Simulation summary

At the r²SCAN level, orthorhombic C3Ge8Sn (Pmm2) shows a density of 5.612 g/cm³, a mean distance to the nearest neighbour of 2.218 Å, a lattice constant a of 3.577 Å, a lattice constant b of 3.765 Å, a lattice constant c of 16.16 Å and a mean distance from the C site to its 4 nearest neighbours of 2.085 Å.
At the r²SCAN level, Ba4SiGe (R-3m) shows a density of 4.217 g/cm³, a mean distance to the nearest neighbour of 3.459 Å, a lattice constant a of 5.659 Å, a lattice constant c of 27.69 Å and a mean distance from the Ba site to its 4 nearest neighbours of 3.464 Å.
According to r²SCAN, tetragonal CuHf4Pt (P4/mmm) has a density of 14.19 g/cm³, a mean distance to the nearest neighbour of 2.850 Å, a lattice constant a of 3.246 Å, a lattice constant c of 10.81 Å and a mean distance from the Pt site to its 12 nearest neighbours of 2.986 Å.
At the r²SCAN level, B2 AlRu (Pm-3m) ((110)-plane biaxial strain: -1.5%) shows a density of 8.178 g/cm³, a mean distance to the nearest neighbour of 2.544 Å, a shortest distance from Ru to its first shell of neighbours of 2.544 Å, a longest distance from Ru to its first shell of neighbours of 2.588 Å and a strain normal to the (110) plane of 1.087 %. When unstrained AlRu (B2, Pm-3m) is measured, the density is 7.95 g/cm³.